Computed values

| Crystal | Case | Theory | Remark | Result |
|---|---|---|---|---|
| monoclinic HfO$_{2}$($\bar{1}$11) hydroxylated to 2.3 OH/nm² at terminal sites and 2.3 OH/nm² at bridging sites | reaction O-[C3H9Si]* + MoO2Cl2 → O-MoOCl2(O[C3H9Si])* at a full inhibitor layer of (dimethylamino)trimethylsilane (bound by SiMe3(NMe2) + H* → SiC3H9* + C2H7N; 3.1 per nm²), less one molecule per cell,, surface cell area 1.31 nm², p = 10 Pa | transition-state theory on optB88-vdW//r2SCAN+rVV10 | not checked against measurements; a higher saddle may lie on the way; the product can fall back, so it assumes a further step that takes 1 s; the reference layer relaxed to a lower form; with estimated vibrations | log10 of the net rate per site in s⁻¹ at 250 °C, ignoring competing reactions 0.8; log10 of the net rate per site in s⁻¹ at 400 °C, ignoring competing reactions -0.1; log10 of the net rate per site in s⁻¹ at 550 °C, ignoring competing reactions -2.4 |
| dehydrated surface of amorphous SiO$_{2}$ bearing strained, exposed Si centers and 1.4 free OH groups per square nanometer | reaction O-H* + Hf(MeCp)2Me(OMe) → O-Hf(MeCp)2Me* + MeOH (Hf(MeCp)2Me(OMe) = methoxo(methyl)bis(methylcyclopentadienyl)hafnium), 1.45 nm² surface unit cell | rev-vdW-DF2//r2SCAN+rVV10 | not checked against measurements; one patch of a glass that a learned potential made; the slab has a lower form | reaction energy between isolated reactants and isolated products -0.80 eV |
| clean W(110) | reaction [C6H5N]H* + SiH2(NEt2)2 → [C6H5N]SiH2(NEt2)* + HNEt2 (SiH2(NEt2)2 = bis(diethylamino)silane) at a full inhibitor layer of aniline (bound by aniline → C6H6N* + ½ H2; 2.7 per nm²), surface cell area 1.48 nm², p = 10 Pa | transition-state theory on rev-vdW-DF2//r2SCAN+rVV10 | not checked against measurements; an unconfirmed saddle; with estimated vibrations | log10 of the surface reaction rate constant relative to the adsorbed state, k in s⁻¹, T = 250 °C -3.6 |
| clean (100) surface of TiN | reaction MoO2Cl2 → MoO2Cl* + Cl* at a full inhibitor layer of 1,3-diisopropylimidazol-2-ylidene (bound by IiPr → C9H15N2* + ½ H2; 1.7 per nm²), 1.78 nm² surface unit cell | rev-vdW-DF2//r2SCAN+rVV10 | not checked against measurements; from a constrained structure, not a true saddle; its electronic state is in doubt | E$_{TS}$ relative to the separated reactants -2.62 eV; reaction barrier from the adsorbed state 0.71 eV; TS energy on the inhibited surface relative to that on the uninhibited surface, each at its best site 0.63 eV |